indium gallium sulfide InGaS3 (Cm), (0 1 0) face, 7.6 Å film
functional: DFT-PBEsol
ionization potential: 6.26 eV

indium phosphide InP, (110) slab, about 8 Å thick
functional: BLYP
ionization potential: 4.87 eV